Simulation summary

A Zr-on-Ba antisite defect (ZrBa) in Ruddlesden-Popper Ba₂O₄Zr (I4/mmm) was studied in DD-RSH-CAM (remark: further charges may be stable), where its E(2+/+) - E_VBM equals 4.98 eV, its E_CBM - E(2+/+) equals 0.96 eV, its E(+/0) - E_VBM equals 5.32 eV and its E_CBM - E(+/0) equals 0.61 eV.
Within r2SCAN, monoclinic MoSSb₂ (100) (C2/m) (top layer a half layer of Sb, then Sb, S and Sb) is found to have a work function of 4.6 eV.
Within r2SCAN, orthorhombic La₂O₅Sc₂ (110) (Imma) (top layer a half layer of ScO, then LaO) is found to have a work function of 2.9 eV.
Within r2SCAN+rVV10 with HSE06 band edges, a N interstitial (Nᵢ) in α-INTi (Pmmn) (remark: further charges may be stable) is found to have an E(+/-) - E_VBM of 0.19 eV and an E_CBM - E(+/-) of 0.35 eV.